HSE06-D3(BJ)//r²SCAN+rVV10 predicts that the ligand transfer F* + AlH(CH3)2 → H* + AlF(CH3)2, which hands H to a top Zn atom (originally bonded to 4 F and 1 O) on fluorinated wurtzite ZnO(101̄0) with 11.9 F/nm² (1.34 nm² cell) (remark: r2SCAN+rVV10 missed its lab check on barriers; a lower path may exist; the surface is metastable, as it has a lower form) has an activation energy Ea, referenced to the adsorbed state of 0.57 eV, a transition state energy with respect to the separated reactants of -1.50 eV, an activation energy of the reverse reaction, measured from the adsorbed products of 1.10 eV and a highest overall barrier between any state and a later state, with the desorption step counted of 1.87 eV.
ωB97M-V//r²SCAN+rVV10 gives the reaction RuCpEt(CO)2 → Ru(C5H5)Et(CO)* + CO (RuCpEt(CO)2 = dicarbonyl(cyclopentadienyl)(ethyl)ruthenium) on OH- and NH-terminated β-Si₃N₄(0001) (6.0 OH/nm², 6.0 NH/nm²) (1.50 nm² cell) (remark: r2SCAN+rVV10 missed its lab check on barriers; the slab has a lower form) an activation energy Ea referenced to the adsorbed state of 2.05 eV and an ETS relative to the separated reactants of 1.29 eV.
r²SCAN+rVV10 gives the reaction O-W(NtBu)2(NMe2)* + H2O → O-W(NtBu)2(OH)* + HNMe2 (co-reactant's ligand exchange; following O-H* + W(NtBu)2(NMe2)2 → O-W(NtBu)2(NMe2)* + HNMe2; the grafted W is bonded to one O and one OH of the surface) on amorphous InGaZnO4 with 6.9 OH per nm² (1.16 nm² cell) (remark: this method missed its lab check on barriers; a higher saddle may lie on the way; one patch of a glass that a learned potential made) an Ea (relative to the adsorbed state) of 1.12 eV, an ETS relative to separated reactants of 0.12 eV and a reverse reaction barrier relative to the adsorbed product state of 0.67 eV.
HSE06-D3(BJ)//r²SCAN+rVV10 gives the reaction Cl* + H* → HCl(g) (recombinative desorption) at the two atoms of one dimer (Si-Cl and Si-H) on otherwise clean Si(001)-2×1, strained by −1.5% in its plane (2.29 nm² cell) (remark: r2SCAN+rVV10 missed its lab check on barriers; no saddle was found) an activation energy Ea of 2.82 eV.